DFT results

* amorphous HfO2 with 6.7 OH per 100 Å² of surface, reaction O-H* + HfCp(NMe2)3 → O-Hf(C5H5)(NMe2)2* + HNMe2 (HfCp(NMe2)3 = (cyclopentadienyl)tris(dimethylamido)hafnium) at a full inhibitor layer of 1-octanethiol (bound by OctSH + OH* → C8H17S* + H2O; 4.2 per nm²), 1.19 nm² of surface per supercell: rev-vdW-DF2//r2SCAN+rVV10 (remark: not checked against measurements; from a constrained structure, not a true saddle; one patch of a glass that a learned potential made) transition-state energy (relative to the separated reactants) 12.45 eV, activation barrier (from the adsorbed state) 13.08 eV, shift of the transition-state energy by the inhibitor (inhibited less uninhibited surface, each at its best site) 13.85 eV